Simulation summary

Formula	Symmetry	System	Method	Remark	Result
m-Hf₀.₇₅Zr₀.₂₅O₂ (space group P21/c) with uncompensated oxygen vacancies at 3.12% of oxygen sites	-	stress-free, one quasi-random Hf24Zr8O62 cell	LDA	not checked against measurements	mean static permittivity (at fixed strain) 18.3; mean optical permittivity 5.57; lowest principal static permittivity (at fixed strain) 15.0; middle principal static permittivity (at fixed strain) 18.8; highest principal static permittivity (at fixed strain) 21.2
AlH2(Me-amd) adsorbed on Al/Co-terminated CoAl(110)	-	Me-amd: N,N'-dimethylacetamidinate	rev-vdW-DF2	-	zero-point energy change on adsorption 0.01 eV; net Bader charge on the adsorbate 0.48 e; work function change on adsorption (one adsorbate per 0.91 nm²) -1.75 eV; highest harmonic wavenumber of the adsorbate 3057 cm-1
hydroxyl-covered wurtzite-type ZnO(0001) bearing 5.6 bridge-bonded OH groups per square nanometer	-	S atom (in C2H5S; bonded to C, and to Zn of the surface; accepting an H bond from O) of reacted EtSH (split into C2H5S (on Zn) and H (on O)), coverage 0.92 per nm²	r2SCAN on r2SCAN+rVV10 geometries	the slab has an unscreened polarization field; other products may be lower	Bader charge of S (ground state) -0.56 e; Bader charge of S (with the core hole, counting its charge) -0.30 e; adsorbate's gain of Bader electrons with the core hole (which overstates the charge transfer) 0.32
Pd2Be	I4/mmm	r2SCAN structure	HSE06 + Boltzmann transport with a constant mean free path	the same calculation in r2SCAN missed its lab check; a component's sign depends on the scattering that is assumed	ordinary weak-field Hall coefficient at 295 K (negative if electron-like) (field along a) -0.739 ×10⁻¹⁰ m³/C; ordinary weak-field Hall coefficient at 295 K (negative if electron-like) (field along c) 0.237 ×10⁻¹⁰ m³/C; ordinary weak-field Hall coefficient at 295 K (negative if electron-like) (averaged over directions) -0.413 ×10⁻¹⁰ m³/C
Mo	Im-3m	in compression along [110], other stresses relaxed	r²SCAN	-	transverse strain (along [001], at 11% compressive strain) 4.5 %; transverse strain (along [001], at 12% compressive strain) 5.5 %; transverse strain (along [001], at 13% compressive strain) 6.7 %; transverse strain (along [001], at 14% compressive strain) 8.3 %
zinc blende Ga0.75Sc0.25N with In on 12.5% of the cation sites	-	stress-free, one quasi-random Ga30Sc12In6N48 cell	r²SCAN	not checked against measurements	lattice constant a 4.653 Å
pair of neutral He and Ne atoms in vacuum	-	lowest electronic state found, relative to the separate atoms	scalar-relativistic LDA	the same calculation in r2SCAN missed its lab check on noble gases' repulsion below 80 eV	interaction energy (0.25 Å apart) 328.3 eV; interaction energy (0.3 Å apart) 217.2 eV; interaction energy (0.35 Å apart) 150.0 eV; interaction energy (0.4 Å apart) 107.9 eV; interaction energy (0.45 Å apart) 80.90 eV; interaction energy (0.5 Å apart) 63.11 eV
alpha-quartz SiO2	P3221	Br on O's site	DD-RSH-CAM	-	distance from the Br atom to its nearest neighbour, Si (charge +1) 2.25 Å; displacement of the Br atom from the lattice site (charge +1) 0.66 Å; distance from the Br atom to its nearest neighbour, Si (charge 0) 2.14 Å; displacement of the Br atom from the lattice site (charge 0) 0.62 Å; distance from the Br atom to its nearest neighbour, Si (charge -1) 2.12 Å; displacement of the Br atom from the lattice site (charge -1) 0.52 Å
acid attack by aqueous H₃O⁺ on the silicon nitride model cluster Si(OH)₃-NHSiF₃ with hydrolysis of its Si–N bond	-	3 further explicit waters, etchant at 1 mol/L, associative path	LC-ωPBE-D3(BJ)/SMD//B3LYP-D4	this method missed its lab check; the change with temperature is unreliable; probably too high, as the hydronium must stay beside the bond; ωB97M-V's Si-N barriers are far below those from measured etch rates	log10 of the Eyring rate per bond in s⁻¹ (80 °C, 1 mol/L of etchant) -1.5; log10 of the Eyring rate per bond in s⁻¹ (160 °C, 1 mol/L of etchant) -0.6
surface reaction Ti(CH₃)₂Cl₂(ads) + H(ads) → Ti(CH₃)Cl₂(ads) + CH₄(ads) on γ-TiAl(110), Al-terminated	-	-	optB88-vdW//rev-vdW-DF2	this method puts whole depositions too far uphill	reaction energy (each species adsorbed separately) 0.24 eV
Sb in place of one Si atom 3.1 Å below the Ni-terminated δ-Ni2Si(100) surface	-	axes b < a < c	rev-vdW-DF2	-	height of Sb above the clean surface's top atoms -3.02 Å; displacement of Sb from the lattice site 0.07 Å; distance from Sb to the nearest Ni 2.44 Å; Bader charge of Sb 0.40 e; largest displacement of a host atom 0.24 Å
non-crystalline Al₂O₃ with 7.2 surface OH groups per square nanometer	-	inhibitor layer of imidazole (bound by imidazole → imidazole*), 1.11 nm² cell, 0.9 molecules per nm²	transition-state theory on HSE06-D3(BJ)//r2SCAN+rVV10	r2SCAN+rVV10 missed its lab check on layers' densities and losses; one patch of a glass that a learned potential made; the slab has a lower form	log10 of the rate constant of molecular desorption in s⁻¹ (150 °C) 0.7; log10 of the rate constant of molecular desorption in s⁻¹ (250 °C) 3.9; log10 of the rate constant of molecular desorption in s⁻¹ (350 °C) 6.0; log10 of the rate constant of molecular desorption in s⁻¹ (450 °C) 7.6